## Si2CN4 (Aea2, orthorhombic), Si-site Al
r2SCAN with HSE06 band edges + a polaron self-interaction correction results
remark: this method missed its lab check on levels
ZPL position for electron capture by a center of charge 0: 4.42 eV
Franck-Condon shift dFC for capture of an electron by a center of charge 0: 0.68 eV
average phonon energy for electron capture in charge state 0: 92 meV
S (Huang–Rhys, lower bound) for e⁻ capture at q = 0: 7.4
classical barrier height Eb for radiationless electron capture at defect charge 0: 5.13 eV
PL band width W(300 K) for electron capture by the 0 state: 0.61 eV

## AlMe2Cl adsorbed on bare bixbyite In2O3(111), molecular adsorption, coverage 0.56 nm⁻²
rev-vdW-DF2//r2SCAN+rVV10 results
remark: not checked against measurements
adsorption energy referenced to ½ [Me2AlCl]2: -2.04 eV

## the reaction cyclo[C(CHCH3)CHCHCHCHCH]* + O* → cyclo[C(CHCH2)CHCHCHCHCH]* + OH* on Mo(321)
harmonic transition-state theory on rev-vdW-DF2 results
remark: this method missed its lab check on barriers
lg(kf/s⁻¹) at 200 °C, site-normalised, unit coverages: 0.0
lg(kf/s⁻¹) at 300 °C, site-normalised, unit coverages: 2.1
lg(kf/s⁻¹) at 400 °C, site-normalised, unit coverages: 3.7
lg(k_rev/s⁻¹) at 300 °C, site-normalised, unit coverages: 4.8

## substitutional S impurity at a lattice site 5.2 Å beneath the (110) surface of Rh
RPBE on rescaled rev-vdW-DF2 geometries results
remark: the same calculation in rev-vdW-DF2 missed its lab check on pure metals
substitution energy of S for Rh (S referenced to gas-phase H2S minus H2, Rh to solid Rh): 1.32 eV

## the reaction RhI2* → RhI* + I* on Al/Rh-terminated RhAl(110)
RPBE//rev-vdW-DF2 results
remark: this method puts whole depositions too far uphill
energy change of the surface reaction, each species adsorbed on its own: 0.19 eV

## bare Ru(0001), reaction Ru(chd)(CO)3 → Ru(chd)(CO)3* (between the inhibitors; Ru(chd)(CO)3 = tricarbonyl(1,3-cyclohexadiene)ruthenium) at a full inhibitor layer of bis(dimethylamino)dimethylsilane (bound by SiMe2(NMe2)2 → SiC6H17N2* + ½ H2; 1.9 per nm²), 1.57 nm² cell, gas at 10 Pa
transition-state theory on r2SCAN+rVV10 results
remark: not checked against measurements; from a constrained structure, not a true saddle; the inhibitors move aside, over an unknown barrier; the top may be a constrained point on the way into the layer; with estimated vibrations
log10 of the net turnover frequency in s⁻¹ at 150 °C, neglecting competing reactions: -7.9
log10 of the net turnover frequency in s⁻¹ at 250 °C, neglecting competing reactions: -6.8
log10 of the net turnover frequency in s⁻¹ at 350 °C, neglecting competing reactions: -6.0

## a-In–Ga–Zn–O with cation ratio In:Ga:Zn = 3:1:2, O vacancy (charge +1; the missing O was bonded to 3 In and 1 Ga; nearest metals In at 2.0 Å, In at 2.2 Å, In at 2.3 Å, Ga at 2.9 Å and Zn at 3.2 Å)
r²SCAN results
remark: not checked against measurements; a learned potential made the glass; this form is never the stable one in HSE06
square root of the second central moment of the full EPR spectrum due to In, Ga and H hyperfine interactions: 274.8 mT
square root of the second central moment of the full EPR spectrum due to In, Ga and H hyperfine interactions without the nucleus contributing most: 99.4 mT
normalized participation ratio of the spin density (~170-atom cell): 0.060

## NO adsorbed on bare bixbyite Y2O3(111), coverage 0.52 per nm², intact
rev-vdW-DF2//r2SCAN+rVV10 results
remark: not checked against measurements
Ead (negative values indicate attraction to the surface): -0.61 eV